At the MACE-MPA-0 (machine-learned potential) level, orthorhombic intermetallic CoPt$_2$ (Immm) shows a lowest optical-branch frequency at the BZ center (negative for an imaginary mode) of 91.76 cm-1.